With DFT-r2SCAN, we obtain for TiVO3 (R-3) (partner: Au(111)) an adhesion work on the Au(111) surface (r2SCAN meta-GGA) of 1.11 J m⁻², a ratio of work of adhesion to work of cohesion for the interface with Au(111) (DFT-r2SCAN) of 0.64 and an interfacial energy with Au(111) (r2SCAN) of 1.30 J m⁻².

Calculations on V3AlO9 (C2/c) with DFT-r2SCAN yield an adhesion work on the Au(111) surface (r2SCAN meta-GGA) of 0.29 J m⁻², an interfacial energy with Au(111) (r2SCAN) of 1.17 J m⁻² and a ratio of work of adhesion to work of cohesion for the interface with Au(111) (DFT-r2SCAN) of 0.17.